Calculated properties

In₂GaAlO₆ [R3, no. 146] was studied in DFT-PBE, where its lattice constant a equals 5.290 Å and its lattice constant c equals 13.94 Å.
Within PET-OMAD-S (machine-learned potential), the point defect v_{S} (q = 0) (next to 1 Mo and 2 Re) in a sheet of NbMoReS₆ (27-atom cell, from the pure elements) is found to have a formation energy of 2.06 eV.
Te substituting for Se (next to 3 Nb) in NbMoSe4 [P-6m2] (1 in 16) was studied in DFT (LDA), where its density of states within about 0.4 eV of the Fermi level equals 0.406 states/eV per atom.
the InGaS₃(001) surface [C2/m, no. 12] (21.0 Å film) was studied in DFT-r2SCAN, where its mean distance to the nearest neighbour equals 2.342 Å, its distance between the film's outermost nuclei equals 20.32 Å and its shortest distance between two atoms equals 2.260 Å.